Computed values

LaMg₄Ag₂ (P4₂/mnm) / r²SCAN / volumetric mass density 4.69 g/cm^3 / E_hull (compound itself excluded from the hull) -6 meV atom⁻¹ / cohesive energy (E_coh) 2.58 eV/atom / density of states at the Fermi level 0.48 per eV per atom
Ag₂In₂Se₃S (C2) / r2SCAN+rVV10 / volumetric mass density 5.61 g/cm^3 / E_hull (compound itself excluded from the hull) 2 meV atom⁻¹ / cohesive energy (E_coh) 3.35 eV/atom